Within r2SCAN, ScZr4TaSi4 [P4/m] is found to have a phonon-limited in-plane resistivity ρ$_{ab}$ at 300 K of 55.45 uOhm cm, a phonon-limited resistivity along the c axis at 300 K of 68.97 uOhm cm, an e-ph coupling constant of 0.434 and an electron mean free path λ (300 K) of 3.490 nm.

LiScBa$_{2}$O$_{4}$ [#123] was studied in PBEsol, where its average electron effective mass equals 0.52 m₀.

Within r²SCAN+D3(BJ), PtSnTiS$_{6}$ [#146] (+1.2% biaxial strain parallel to (0001)) (remark: doubtful: the cells may differ in a second way, such as a distortion that only some of them made, so their differences needn't come from the stated change) is found to have a d$_{max}$ from S to its first coordination shell of 2.586 angstrom.

Pt$_{3}$W [#139] was studied in r2SCAN, where its crystallographic density D$_{x}$ equals 21.02 g/cm³, its average distance from each atom to its closest neighbor equals 2.749 angstrom, its unit-cell parameter a equals 3.888 angstrom, its lattice constant c equals 8.038 angstrom and its ⟨d⟩ from the W site to its 12 NNs equals 2.781 angstrom.

Within LDA, AuSrO$_{2}$ [#166] is found to have an average volume per atom of 19 Å³/atom.

Within AM05, ordered RbNa$_{0.5}$Li$_{0.5}$ZnO$_{2}$ [#8] is found to have an average volume per atom of 15 Å³/atom.

MgAs2 [Pna21] was studied in r²SCAN+D3(BJ)-ATM, where its average electron effective mass equals 0.47 m₀.

In$_{5}$As$_{3}$SO$_{2}$ [#25] was studied in r2SCAN, where its average volume per atom equals 26 Å³/atom.

NiLaO$_{3}$ [#74] was studied in r2SCAN (remark: without LO-TO splitting), where its highest optical phonon frequency at Γ equals 606 cm⁻¹.

Within PBEsol, AlAuSe$_{2}$ [#84] is found to have a calculated band gap of 2.4 eV.

TiZnAg$_{2}$S$_{4}$ [#82] was studied in HSE06, where its average electron effective mass equals 0.78 m₀.

Within GFN1-xTB (tight binding), ordered InP$_{0.25}$As$_{0.75}$ [#156] is found to have an incompressibility of 56 GPa.